compound; space group; theory; remark; net magnetic moment μ [μB/atom]
perovskite CaNbO3; -; DFT-r2SCAN; -; 0.00
InPS4; I-4; DFT-HSE06; -; 0.00
zinc-blende manganous sulfide; -; DFT-r2SCAN; -; 0.00
Gd3InO6; R-3; DFT-HSE06; -; 0.00
Zr4MnCu intermetallic; I422; DFT-r2SCAN; -; 0.00
Ti2NbAl5 intermetallic; P4/mbm; DFT-r2SCAN; -; 0.00
beryllium indium telluride (BeIn2Te4); I-4; r2SCAN+rVV10; -; 0.00
barium rhodium arsenide (BaRh5As3); Cmcm; DFT-r2SCAN; -; 0.00
L10 titanium monoaluminide; -; DFT-r2SCAN; the magnetic order is undecided; 0.00
Fe8Al intermetallic; R-3; DFT-r2SCAN; -; 2.25
stannous telluride (SnTe); Pnma; r2SCAN+rVV10; -; 0.00
manganese boride (Mn5B3); I4/mcm; DFT-r2SCAN; -; 1.08
double perovskite LiPr2OsO6; -; DFT-r2SCAN; 4f moments left out; 0.00
rhombohedral tetraaluminium tricarbide; R-3m; r2SCAN+rVV10; -; 0.00
zinc hexafluorostannate (ZnSnF6); R-3; DFT-r2SCAN; -; 0.00
ZrW7; Im-3m; DFT-r2SCAN; -; 0.00
Ti3P; P42/n; DFT-r2SCAN; -; 0.00
Fe8Co intermetallic; I4/mmm; DFT-r2SCAN; -; 2.56
Pt5InAs; P4/mmm; r2SCAN+rVV10; -; 0.00
Sr8Y4CuW3O24; P-1; DFT-HSE06; -; 0.00
SrSeO4; I41/a; DFT-r2SCAN; -; 0.00
TlSe-type In0.5Ga0.5Se; -; DFT-r2SCAN; -; 0.00
LaNi2Al5; Immm; DFT-r2SCAN; -; 0.00
hafnium tantalum carbide (HfTa3C4); Pm-3m; DFT-r2SCAN; -; 0.00
CdGa2SnAs4; I-4; DFT-r2SCAN; -; 0.00
barium indium oxide (BaInO3); Pm-3m; DFT-r2SCAN; -; 0.20
NaLi8NSe3; Pm-3m; DFT-r2SCAN; -; 0.00
iron vanadium molybdenum oxide (FeVMoO7); P-1; r2SCAN+U; -; 0.00
aluminum(III) oxide (Al2O3); Cc; DFT-r2SCAN; -; 0.00
Sr4Cu2O7; P21/c; r2SCAN+U; -; 0.00
MnC4H2N8·6H2O; P-1; r2SCAN+rVV10; the magnetic order is undecided; 0.15
MgGa2 intermetallic; P63/mmc; DFT-r2SCAN; -; 0.00